First-principles data

| Formula | System | Theory | Remark | Isotropic ¹⁷O hyperfine constant a_iso [MHz] | Smallest-magnitude principal value of the ¹⁷O hyperfine tensor [MHz] | ¹⁷O hyperfine principal value (intermediate in magnitude) [MHz] | Principal value of A(¹⁷O) with the largest magnitude [MHz] |
|---|---|---|---|---|---|---|---|
| amorphous In-Ga-Zn oxide (In:Ga:Zn = 3:1:1) | O atom (neighbours Zn at 1.93 Å (which has 4 O), In at 2.04 Å (4 O), In at 2.21 Å (5 O), In at 2.30 Å (5 O); 2.46 Å from the defect) at an O vacancy (charge +1; the missing O was bonded to 2 In and 1 Ga; nearest metals In at 1.7 Å, Ga at 2.0 Å, In at 2.3 Å, In at 3.0 Å and In at 3.4 Å) | r²SCAN | not checked against measurements; a learned potential made the glass; it may ionize in a larger cell; this form is never the stable one in HSE06 | -76.0 | -57.0 | -59.0 | -111 |